PBE+D3(BJ) run on CdSn3O4 [P4mm, #99] finished: formation enthalpy = -1.17 eV atom⁻¹
PET-MAD-S 1.6 (machine-learned potential) run on Hf3Mo3C2N4 [P3m1] finished: formation enthalpy = -0.77 eV atom⁻¹
r²SCAN run on Sr2HfNbO6 [P4/mmm, #123] (remark: doubtful: it includes the strain energy of another functional's geometry) finished: formation enthalpy = -3.35 eV atom⁻¹
GGA-PBEsol run on La3ScN [Pm-3m, #221] finished: formation enthalpy = -0.54 eV atom⁻¹
LAK run on GdYPt2Pb2 [R3m, #160] (remark: doubtful: it includes the strain energy of another functional's geometry) finished: formation enthalpy = -0.83 eV atom⁻¹
MACE-MPA-0 (machine-learned potential) run on TaNb3C4 [Pmm2, #25] finished: formation enthalpy = -0.43 eV atom⁻¹
LDA run on GeNbCSn [R3m] finished: formation enthalpy = 0.41 eV atom⁻¹
PET-MAD-S 1.6 (machine-learned potential) run on BaZnGeSb2 [P-6m2, #187] finished: formation enthalpy = -0.38 eV atom⁻¹
MACE-MPA-0 (machine-learned potential) run on CdZnO2 [P4/mmm, #123] finished: formation enthalpy = -1.20 eV atom⁻¹
SevenNet-0 (machine-learned potential) run on zinc-blende CuBr finished: formation enthalpy = -0.33 eV atom⁻¹; vs experimental value: formation enthalpy -105.02 kJ/mol (298 K)
r²SCAN run on MoReS3Se [P3m1, #156] (remark: doubtful: it includes the strain energy of another functional's geometry) finished: formation enthalpy = -0.58 eV atom⁻¹
rev-vdW-DF2 run on ZnS [P63/mmc, #194] finished: formation enthalpy = -0.63 eV atom⁻¹; vs experimental value: ZnS (phase not stated): formation enthalpy -202.9 kJ/mol (298 K)